Computed values

compound & symmetry & method & remark & Pugh ratio (K/G) & speed of sound (longitudinal) [km s⁻¹] & speed of sound (transverse waves) [km s⁻¹] & mean sound speed [km s⁻¹] & Debye temperature θ_D [K] & minimum lattice thermal conductivity [W m-1 K-1] \\
\hline
tetragonal AlAu14Ag & No. 123 & r2SCAN meta-GGA & metallic, and in good metals electrons carry most of the heat & 9.14 & 3.16 & 0.98 & 1.11 & 128 & 0.42 \\
cubic Y3LaSe4 & No. 221 & r2SCAN+rVV10 & metallic, and in good metals electrons carry most of the heat & 2.37 & 4.65 & 2.42 & 2.71 & 276 & 0.62 \\
tetragonal Zr3Si & No. 86 & r2SCAN meta-GGA & metallic, and in good metals electrons carry most of the heat & 1.99 & 5.67 & 3.11 & 3.47 & 376 & 0.88 \\
hexagonal AuCuY2Si2 & No. 187 & r2SCAN meta-GGA & metallic, and in good metals electrons carry most of the heat & 1.96 & 5.02 & 2.76 & 3.08 & 339 & 0.80 \\
tetragonal Au3Pd4Ge & No. 139 & r2SCAN meta-GGA & metallic, and in good metals electrons carry most of the heat & 6.57 & 3.72 & 1.32 & 1.50 & 178 & 0.56 \\
tetragonal PbTe3 & No. 139 & r2SCAN+rVV10 & metallic, and in good metals electrons carry most of the heat & 3.36 & 3.04 & 1.40 & 1.58 & 147 & 0.32 \\
orthorhombic Ni3Ca2 & No. 64 & r2SCAN meta-GGA & metallic, and in good metals electrons carry most of the heat & 2.24 & 5.02 & 2.65 & 2.97 & 339 & 0.84 \\
epidote (Ca2FeAl2Si3O13H) & - & r2SCAN+U & - & 1.85 & 7.72 & 4.33 & 4.81 & 655 & 1.9 \\